## rhombohedral SrIn2P2 (R-3m, rhombohedral)
DFT (PBEsol) results
remark: without LO-TO splitting
highest optical phonon frequency at Γ: 271 cm⁻¹

## monoclinic Hf3S2Se3Te (Cm, monoclinic)
M06-SX results
calculated largest gap near E_F: 0.985 eV
calculated occupied-unoccupied gap: 0.985 eV

## Ba2PdAg3Ga4 (P-4m2)
PET-MAD-S 1.6 (machine-learned potential) results
average volume per atom: 22.9 Å3/atom

## tetragonal Sc3RhGa2 (P4/mmm, tetragonal), (110) surface plane, 4.6 Å slab
HSE06 hybrid DFT results
remark: doubtful: it includes the strain energy of another functional's geometry
γ_surf: 1.41 J/m²

## PdNi2Si2 (P4/mbm)
r2SCAN meta-GGA results
C33: 254.7 GPa
C44: 64.44 GPa
isotropic Poisson ratio (VRH): 0.339
longitudinal acoustic velocity (polycrystalline average): 6.204 km/s
aggregate shear-wave velocity V_S: 3.063 km/s
Θ_D (elastic): 448.6 K

## orthorhombic SiTe (Cmc21, orthorhombic), 2D sheet, layer number N = 1
rVV10 results
calculated VBM–CBM gap: 0.19 eV
measured: bulk SiTe (amorphous): optical gap = 1.24 eV (mobility edge to mobility edge transition, pump-probe reflectivity)

## V3Ni (Pm-3n), Cd substituting for Ni, 1 in 8
AM05 results
density of electronic states g(E) within roughly 0.4 eV on either side of the Fermi level: 1.352 states/eV per atom

## rhombohedral Ni2CuAl4 (R3m, rhombohedral), (11-20) surface plane, 5.5 Å slab
PET-OMat-S (machine-learned potential) results
γ_surf: 1.34 J/m²

## Zr4PtGa (I422)
PET-OMat-S (machine-learned potential) results
C44: 38.22 GPa
isotropic Poisson ratio (VRH): 0.385
longitudinal acoustic velocity (polycrystalline average): 4.134 km/s
aggregate shear-wave velocity V_S: 1.788 km/s
Θ_D (elastic): 219.9 K

## cubic Cr2Pt6B (Fm-3m, cubic), (111) surface plane, 9.2 Å slab
r2SCAN meta-GGA results
density of electronic states g(E) within roughly 0.2 eV on either side of the Fermi level: 1.034 states/eV per atom
spin polarisation near the Fermi level: 42.23 %
max. atomic spin moment m_s: 3.762 Bohr magnetons

## rhombohedral Cs4BeP2 (R-3m, rhombohedral), neutral Cs vacancy (11-fold site), 28 atoms per supercell
LAK results
total spin moment m_s of the cell: 1 Bohr magnetons
max. atomic spin moment m_s: 0.064 Bohr magnetons

## rhombohedral RuNi2Cu2 (R-3m, rhombohedral), (10-11) surface plane, 4.4 Å slab
rev-vdW-DF2 results
electron work function: 4.85 eV

## orthorhombic NbIrB3 (Cmcm, orthorhombic)
PET-MAD-S 1.6 (machine-learned potential) results
Voigt–Reuss–Hill shear modulus: 136.7 GPa
VRH Young's modulus: 351.9 GPa
isotropic Poisson ratio (VRH): 0.287
longitudinal acoustic velocity (polycrystalline average): 6.434 km/s
aggregate shear-wave velocity V_S: 3.518 km/s
Θ_D (elastic): 550.6 K

## orthorhombic KSrBr3 (Cmcm, orthorhombic), Cl-for-Br substitution (next to 2 K and 2 Sr), site fraction 1/18
HSE06 hybrid DFT results
lattice parameter a: 4.465 Å
lattice constant b: 14.65 Å
unit-cell parameter c: 11.03 Å
average bond length at the dopant site (4 nearest neighbors): 3.053 Å
relative change in volume per atom: -0.889 %

## tetragonal Sc5Ru4Au (P4/mmm, tetragonal), (110) surface plane, 9.1 Å slab
r2SCAN meta-GGA results
electron work function: 4.02 eV

## rhombohedral Cd2HgZnTe4 (R3m, rhombohedral), Li-for-Hg substitution, site fraction 1/4
r2SCAN+D3(BJ) results
substitutional energy: -0.94 eV